* reaction Rh(EtCp)* + H* → Rh* + EtCpH* on Rh(211), EtCpH: 1-ethylcyclopentadiene: rev-vdW-DF2 (remark: the saddle is only one stage's, and another may be higher; DFT didn't follow the whole path; the saddle is mainly another motion than the bond's breaking) Rh–C distance in the transition state, breaking bond 2.65 angstrom, C-H bond length in the transition state (forming bond) 1.14 angstrom, ν_imag of the transition state (magnitude, slab frozen) 40 cm^-1, q_ads(TS), net Bader charge -0.10 e, ZPE(TS) − ZPE(reactant state) 0.09 eV